{"formula": "La3Al4Ge6", "sg": "No. 164", "xc": "r2SCAN", "mean atomic volume [Å³ per atom]": 23}
{"formula": "Eu2GeB2O8", "sg": "No. 60", "xc": "r2SCAN", "energy above hull (E_hull) [meV/atom]": 9, "E_coh per atom [eV atom⁻¹]": 6.07, "mass density [g cm⁻³]": 6.16}